First-principles data

compound	case	theory	remark	result
SiH3Cl* dissociating to SiH2Cl* + H* on Co/Si-terminated CoSi(100) at 3.2 Me-amd/nm²	1.56 nm² cell, Me-amd: N,N'-dimethylacetamidinate	optB88-vdW//rev-vdW-DF2	the same calculation in rev-vdW-DF2 missed its lab check on clean surfaces' barriers; the layer rearranges into a lower form than its reference; the layer has a lower arrangement that the search missed; the surface itself rearranges; the layer rearranges into a higher form than its reference, and a lower one may exist	reverse activation energy relative to the separately adsorbed products 0.74 eV
dissociation of adsorbed Si3H8 into adsorbed SiH3SiH2 and SiH3 on the Si-terminated (111) surface of C54 TiSi2 carrying 4.4 CH3CH(CH3)O per nm²	periodic surface cell of 1.36 square nanometres	RPBE//rev-vdW-DF2	the surface itself rearranges; the layer rearranges into a higher form than its reference, and a lower one may exist; an adsorbed state may be short-lived; the layer has a lower arrangement that the search missed; the saddle has no imaginary mode on a rigid slab; counts from the reactant's rearranged layer; the top may be too high, as its layer is in a higher form than the reactant's; the search may have missed a lower arrangement of the layer	reverse activation energy relative to the separately adsorbed products 1.17 eV
the reaction SiH4* + Cl* → SiH3* + HCl* on Mo(321) precovered with 7.2 Cl per nm²	1.11 nm² cell	r2SCAN+rVV10//rev-vdW-DF2	the same calculation in rev-vdW-DF2 missed its lab check on clean surfaces' barriers; the barrier may be far too high, as the path may not begin at the reactant's lowest pose; the layer rearranges into a higher form than its reference, and a lower one may exist; the path's real top is probably higher; a lower path, on which other bonds change too, may exist; only an estimate, as no saddle converged	reverse activation energy relative to the separately adsorbed products 2.61 eV
the reaction CH3CH2I* → CH2CH2I* + H* on Ru(0001) precovered with 2.9 tmm per nm²	1.02 nm² cell, tmm: trimethylenemethane	optB88-vdW//rev-vdW-DF2	the same calculation in rev-vdW-DF2 missed its lab check on clean surfaces' barriers; an adsorbed state may be short-lived; further bonds break past the saddle	reverse activation energy relative to the separately adsorbed products 0.28 eV
reaction CH3* → CH2* + H* on Si-terminated NbSi2(10-12) precovered with 7.8 CH3 per nm²	periodic surface cell of 1.53 square nanometres	optB88-vdW//rev-vdW-DF2	the same calculation in rev-vdW-DF2 missed its lab check on clean surfaces' barriers; the surface itself rearranges; an adsorbed state may be short-lived; the layer rearranges into a higher form than its reference, and a lower one may exist; may include a further rebuilding of the surface	reverse activation energy relative to the separately adsorbed products 0.83 eV
reaction Si3H8* → SiH3SiH2* + SiH3* on Si-terminated tetragonal MoSi2(112) precovered with 3.6 (Cp) per nm²	periodic surface cell of 1.65 square nanometres	RPBE//rev-vdW-DF2	the layer rearranges into a higher form than its reference, and a lower one may exist; the barrier may be too high, as the path starts above the reactants' lowest state; the search may have missed a lower arrangement of the layer	reverse activation energy relative to the separately adsorbed products 1.36 eV
AlH(CH3)2* → AlH(CH3)* + CH3* on Al/Sc-terminated Al3Sc(111) with 10.3 Sc/nm² preadsorbed	periodic surface cell of 1.16 square nanometres	RPBE//rev-vdW-DF2	an adsorbed state may be short-lived; the program warned about an electronic state; further bonds break past the saddle	reverse activation energy relative to the separately adsorbed products 0.37 eV
the reaction HCOOH* → COOH* + H* on Ir(111) precovered with 3.9 CO per nm²	1.03 nm² cell	RPBE//rev-vdW-DF2	-	reverse activation energy relative to the separately adsorbed products 1.19 eV; ΔE_a,app (covered − clean), with gas-phase reference states 0.35 eV
loss of one H atom from adsorbed CH3CH2OH to the Rh(111) surface, leaving CH3CH2O* and H*, at a CH2CHCH2 precoverage of 3.0 per nm²	periodic surface cell of 1.01 square nanometres	RPBE//rev-vdW-DF2	-	reverse activation energy relative to the separately adsorbed products 0.70 eV
surface reaction Mo(CH3NCH2)* ⟶ Mo* + CH3NCH2* over Si-terminated Mo3Si (110) bearing 17.7 Si per nm² of precoverage	periodic surface cell of 1.35 square nanometres	r2SCAN+rVV10//rev-vdW-DF2	the same calculation in rev-vdW-DF2 missed its lab check on clean surfaces' barriers; the surface itself rearranges; an adsorbed state may be short-lived; the barrier may be too high, as the path starts above the reactants' lowest state; the search may have missed a lower arrangement of the layer; only an estimate, as no saddle converged	reverse activation energy relative to the separately adsorbed products 1.83 eV
the reaction Si3H8* + F* → SiH3SiH2SiH2* + HF* on Si-terminated TaSi2(10-12) precovered with 15.7 F per nm²	1.53 nm² cell	rev-vdW-DF2	this method missed its lab check on clean surfaces' barriers; the surface itself rearranges; the layer rearranges into a lower form than its reference; the layer has a lower arrangement that the search missed; the barrier may be far too high, as the path may not begin at the reactant's lowest pose; the layer rearranges into a higher form than its reference, and a lower one may exist; the search may have missed a lower arrangement of the layer; may include a further rebuilding of the surface	reverse activation energy relative to the separately adsorbed products 1.92 eV
dissociation of adsorbed Ni(CH2CHCH2)2 into adsorbed Ni(CH2CHCH2)(CH2CCH2) and adsorbed H on Ni-terminated δ-Ni2Si(100), axes ordered b < a < c, at a SiCl precoverage of 8.6 nm⁻²	periodic surface cell of 1.05 square nanometres	rev-vdW-DF2	this method missed its lab check on clean surfaces' barriers; the surface itself rearranges; the layer rearranges into a lower form than its reference; an adsorbed state may be short-lived; the layer has a lower arrangement that the search missed; the layer rearranges into a higher form than its reference, and a lower one may exist; the barrier may be too low, as DFT didn't follow the whole path	reverse activation energy relative to the separately adsorbed products 3.17 eV
cleavage of adsorbed Si3H8 to adsorbed SiH3SiH2SiH2 plus adsorbed H on Ru/Si-terminated CsCl-type RuSi(110) precovered to 6.2 CO per nm²	periodic surface cell of 0.97 square nanometres	r2SCAN+rVV10//rev-vdW-DF2	the same calculation in rev-vdW-DF2 missed its lab check on clean surfaces' barriers	reverse activation energy relative to the separately adsorbed products 1.08 eV; transition-state energy relative to the gas-phase reactant -0.80 eV; ΔE_a,app (covered − clean), with gas-phase reference states 2.66 eV
the reaction WCl5* + Si* → WCl4* + SiCl* on Si-terminated tetragonal WSi2(112) precovered with 14.5 Si per nm²	1.24 nm² cell	optB88-vdW//rev-vdW-DF2	the same calculation in rev-vdW-DF2 missed its lab check on clean surfaces' barriers; the surface itself rearranges; an adsorbed state may be short-lived; the layer rearranges into a lower form than its reference; the barrier may be too high, as the path starts above the reactants' lowest state; the search may have missed a lower arrangement of the layer; the path may rise further; only an estimate, as no saddle converged; further bonds break past the saddle	reverse activation energy relative to the separately adsorbed products 2.40 eV